Simulation summary

## Ir3VCa2 in P6_3/mmc, Ti atom occupying a vanadium lattice site (Ti_V), 1-in-6 replacement
PBEsol results
density of states within about 0.4 eV of the Fermi energy: 0.722 states/eV per atom